Sn2TiSe6 (C2/m) by LAK → density of states within about 0.2 eV of the Fermi level 0.151 states/eV per atom
MoV2HfN4 (P2/m), under biaxial strain of -0.8% in the (001) plane by DFT (PBE) → density of states within about 0.2 eV of the Fermi level 0.392 states/eV per atom, energy relative to the unstrained cell 2.338 meV/atom, mean in-plane stress, positive in tension -4.768 GPa